First-principles data

- barium calcium telluride BaCaTe4 (P4/nbm), (100) face, film 13.8 angstroms in thickness: N12 (remark: doubtful: it includes the strain energy of another functional's geometry) surface energy γ 0.35 J m-2
- Mo2S3Te (Pmm2), Bi_Mo center (site 4 of 4), 1 out of 8: optB88-vdW (remark: doubtful: it includes the strain energy of another functional's geometry) energy of substitution 4.92 eV
- FeBiO4 (I41md), (110) surface, 9.7 Å film: PBEsol+DMFT largest screened d-shell local moment in the paramagnetic phase 3.699 Bohr magnetons, largest instantaneous d-shell magnetic moment 3.838 Bohr magnetons
- indium gallium arsenide In3GaAs4 (Pm), neutral As_i center, 32-atom cell, chemical potentials of the pure elements: SevenNet-l3i5 (machine-learned potential) formation energy E_f 1.49 eV
- Y4Zn3In intermetallic (R-3m), Al_In center, 1 out of 4: DFT (r2SCAN) energy of substitution 0.31 eV
- BaAuBiSe3 (P21/m), (001) surface, 9.1 Å film: hybrid DFT (HSE06) calculated E_gap 2.02 eV
- Ca2PdAu (P21/m): SevenNet-0 (machine-learned potential) lowest zone-centre optic mode frequency (negative when imaginary) 45.67 cm-1
- Zr6BiSb2O6 (Fmmm): DFT (r2SCAN) average DOS within approximately ±0.4 eV of the Fermi level 0.281 states/eV per atom, enthalpy of mixing ΔH_mix from the I4/mmm end members Zr2BiO2 and Zr2SbO2 0.953 meV atom⁻¹
- titanium tin platinum selenide TiSn2Pt2Se10 (P3m1), neutral Li_i center, 45-atom cell, chemical potentials of the pure elements: SOGGA (remark: doubtful: it includes the strain energy of another functional's geometry) formation energy E_f -1.61 eV
- TiNi5 intermetallic (F-43m): DFT (r2SCAN) theoretical density 8.281 g/cc, average distance from each atom to its closest neighbor 2.420 Å, lattice parameter along the a axis 6.493 Å, mean Ni–neighbor distance (6 nearest neighbors) 2.375 Å
- Cu2Sb-type MnAlGe (P4/nmm): DFT-PBEsol lattice parameter along the a axis 3.851 Å, length of lattice vector c 5.816 Å [experiment: a = 3.91, c = 5.943 Å (tetragonal, X-ray diffraction)]
- RbMnVCl6 (P312): SevenNet-l3i5 (machine-learned potential) (remark: without LO-TO splitting) maximum zone-center phonon frequency (no LO-TO splitting) 270 cm-1
- NiCu8Ga6 intermetallic (R-3), (0001) face, film 9.9 angstroms in thickness: HSEsol electron work function 4.29 eV
- Pd4Au3 intermetallic (Immm), (010) face, film 9.9 angstroms in thickness: hybrid DFT (HSE06) (remark: doubtful: it includes the strain energy of another functional's geometry) surface energy γ 1.35 J m-2
- CdI2-type CoBr2, nanosheet, 2 ML: r²SCAN+rVV10 maximum site-projected spin moment 2.606 Bohr magnetons
- SrAg2InGa intermetallic (Imm2), (010) face, film 6.7 angstroms in thickness: r²SCAN+SOC electron work function 3.78 eV
- Ta5Nb3W8 intermetallic (Cmm2), Hf_Ta center (site 5 of 5), with 20% hafnium: r²SCAN+SOC average DOS within approximately ±0.4 eV of the Fermi level 0.811 states/eV per atom
- Cu2Sb2Se5, neutral V_Sb center in a sheet, 36-atom cell, chemical potentials of the pure elements: DFT-PBEsol formation energy E_f 0.99 eV
- Y4Rh3Pt intermetallic (P4/mmm): OFR2 average DOS within approximately ±0.4 eV of the Fermi level 0.491 states/eV per atom
- lanthanum bismuth telluride La3Bi2Te (Immm), (001) face, film 13.8 angstroms in thickness: r²SCAN+D3(BJ)-ATM+SOC (remark: doubtful: it includes the strain energy of another functional's geometry) surface energy γ 1.14 J m-2
- silver copper fluoride AgCuF6 (R-3), Zn_Cu center, 1 out of 4: r²SCAN+rVV10 net spin magnetisation per cell 1 Bohr magnetons, maximum site-projected spin moment 1.073 Bohr magnetons
- cobalt silicide Co3Si (Pm-3m), neutral V_Si center, 32 atoms per supercell: hybrid DFT (HSE06) (remark: doubtful) net spin magnetisation per cell 43.37 Bohr magnetons
- Ag2ZnGeTe4 (I-42m), neutral V_Zn center, 32-atom cell, chemical potentials of the pure elements: DFT-PBEsol formation energy E_f 1.27 eV
- Hf2PdCu2 intermetallic (P4/mbm): SevenNet-l3i5 (machine-learned potential) (remark: doubtful: it relaxed to a cell whose proportions differ from the given one's by over 8%) polycrystalline shear modulus in the Voigt-Reuss-Hill approximation 38.50 GPa, Young's modulus E in the Hill approximation 106.9 GPa, stiffness matrix element C11 202.6 GPa, stiffness matrix element C12 143.5 GPa, stiffness matrix element C13 142.7 GPa, stiffness matrix element C33 179.6 GPa